DFT results

crystal; space group; system; method; specific surface energy [J m⁻²]
(111)-oriented B2 CaHg surface; -; -; r2SCAN+rVV10; 0.9
(100)-oriented HfPd₄Au₄ surface; I4/mmm, No. 139; -; RPBE; 1.0
Ta11WSi24; C2; (021) surface; r²SCAN; 2.2
SrMg9Ag3; C2/m; (20-1) surface; r²SCAN; 0.8
(012̄)-oriented Pd₁₃B₂ surface; P1̄, No. 2; -; r²SCAN; 1.7
(001)-oriented RhAlSi surface; P2₁/m, No. 11; -; r²SCAN; 1.3
(3̄11)-oriented Zr₁₅SnO₃₂ surface; P1, No. 1; -; r²SCAN; 1.4
(011)-oriented In₈Ru(PF₆)₇F₆ surface; P1̄, No. 2; -; r²SCAN; 0.1